First-principles data

At the HSE06 level, a ruthenium substitutional on zirconium in m-zirconium dioxide (charge +1, spin 3/2, about C1 symmetry, nucleus: O with 1 Ru at 1.87 Å and 2 Zr at 2.15 to 2.23 Å, 1.87 Å from the atom with the most spin) shows an integrated p spin density inside the atomic PAW sphere of 0.155 electrons.

According to HSE06, Ti on Hf's site next to interstitial N in monoclinic HfO2 (P21/c) (charge 0, spin 1/2, about C1 symmetry, nucleus: O with 3 Hf at 2.05 to 2.09 Å, 3.17 Å from the atom with the most spin) (remark: this charge is never the stable one) has an integrated p spin density inside the atomic PAW sphere of 0.022 electrons.